Si₅Ge₃ in Cm, #8
functional: HSE
energy of mixing from Si and Ge in the P63/mmc structure: 14.32 meV/atom